We ran DFT (PBE) on TiN on 1.8 nm HfO2 and 0.7 nm SiO2, cap plane with 1 Al and 2 Zr, oxygen plane with 3 vacant, contact plane with 4 vacant, second plane with 2 O and found that its interfacial work of separation is 7.62 J/m2.